compound  space group  system  theory  result
In3Ga2AsBi4  Imm2, no. 44  -  PBEsol  mean atomic volume 33.4 Å3/atom
MoNi  Pmma  +6.75% shear strain between [001] and [100]  optB88-vdW  DOS within ~0.2 eV of EF 0.946 states/eV per atom; average vF 3.139 10⁵ m/s; E_strain 17.64 meV per atom; shear stress τ 6.123 GPa
Ge7C  Pm, no. 6  -  r²SCAN  ΔHf 0.30 eV atom⁻¹
SrAl2Y  Fm-3m  -  TPSS  mean atomic volume 26.1 Å3/atom
HgGeF6  R-3  -  HSE06  ΔHf -2.19 eV atom⁻¹
MgGeN2  I-42d  -3.6% biaxial strain in the (110) plane  PET-OMat-S (machine-learned potential)  E_strain 26.38 meV per atom; average in-plane normal stress (+ tensile, − compressive) -9.568 GPa
Sr2OIBr  Ima2, no. 46  -  vdW-DF-cx  computed smallest valence-to-conduction band gap at the same k-point 3.581 eV
CsBi2F7  Cmmm, no. 65  -  r²SCAN  mh* (harmonic average over directions) 0.820 m₀
2H-VTe2  -  -  PBEsol  DOS within ~0.2 eV of EF 0.414 states/eV per atom; spin polarization around the Fermi energy -36.22 %; largest single-site spin moment (m_max) 0.857 μB
ordered ZnS0.5Te0.5  R3m, no. 160  +5.4% shear deformation between [0001] and [1-100]  r2SCAN+rVV10  computed smallest valence-to-conduction band gap at the same k-point 0.749 eV
BaLuO6I  P312  +3% biaxial strain in the (0001) plane  PBEsol  mean atomic volume 16.8 Å3/atom
LiInS2  Pmn21, no. 31  -  r2SCAN+D3(BJ)-ATM  ΔHf -1.11 eV atom⁻¹